Within r²SCAN, rhombohedral Pd5Sn (space group R32) is found to have a lattice constant a of 4.837 Å, a lattice constant c of 13.89 Å, a density of 11.53 g/cm³, a mean distance to the nearest neighbour of 2.789 Å and a shortest distance between two atoms of 2.786 Å.